Calculations on half-Heusler ScNiSb (F-43m) with r2SCAN+rVV10 yield a shear modulus of 76 GPa and a Young's modulus of 188 GPa.
With r2SCAN, we obtain for Ba2HfO4 (I4/mmm) a volume of 17 Å³/atom.
With r2SCAN, we obtain for ScPtAl (P63/mmc) a density of 8.65 g/cm³, an energy above competing phases of 73 meV/atom, a cohesive energy of 5.59 eV/atom and a states at Fermi level of 0.39 per eV per atom.
With r2SCAN+U, we obtain for CaVP2O7 (P-1) a bulk modulus of 80 GPa.
With r2SCAN, we obtain for lanthanum copper oxytelluride (LaCuOTe) (P4/nmm) a density of 7.02 g/cm³, an energy above competing phases of 9 meV/atom and a cohesive energy of 5.32 eV/atom.
Calculations on a (001) slab of TlBiF4 (P21/m) with r2SCAN yield a surface energy of 0.2 J/m2.
With HSE06 with spin-orbit coupling, on the junction's k-mesh, we obtain for CuInSnSe4 (I-4) a calculated band gap of the junction's crystal, with spin-orbit coupling of 1.21 eV.
Calculations on a (001) slab of Fe5Pd7 (P4/mmm) with r2SCAN yield a surface energy of 1.7 J/m2.
Calculations on Ga2Ti2O7 (C2/m) with r2SCAN+U yield a net moment of 0.0 μB/atom.
Calculations on a (112) slab of La2CoSb4 (P-4m2) with r2SCAN yield a work function of 4.0 eV.
With r2SCAN+U, we obtain for KCr(SO4)2 (C2/m) a calculated band gap of 3.4 eV.
Calculations on Ga4SnSb2Te (I-4) with r2SCAN with the gap of HSE06, with independent particles yield a film's extinction coefficient k at 365 nm of 2.05 and a film's refractive index n at 365 nm of 3.77.
Calculations on a (101) slab of Tl2SeBr6 (I4/m) with r2SCAN yield a surface energy of 0.1 J/m2.
Calculations on Co3Ge2Si (P1) with r2SCAN yield a shear modulus of 99 GPa and a Young's modulus of 254 GPa.
With Boltzmann equation in r2SCAN, we obtain for InAl2P3 (Cc) (temperature: 300) a mean lattice thermal conductivity at 300 K by the Boltzmann equation in r2SCAN of 24.44 W/(m K), a lattice thermal conductivity in its worst direction at 300 K by the Boltzmann equation in r2SCAN of 21.86 W/(m K), a ratio of the best direction's lattice thermal conductivity to the worst's at 300 K by the Boltzmann equation in r2SCAN of 1.19, a mean width of the phonons, as a share of their frequency, at 300 K by the Boltzmann equation in r2SCAN of 0.48 % and a share of the lattice thermal conductivity that is tunnelling between modes at 300 K by the Boltzmann equation in r2SCAN of 0.46 %.
With r2SCAN+rVV10, we obtain for BeSO4·4H2O (I-4c2) a shear modulus of 12 GPa and a Young's modulus of 33 GPa.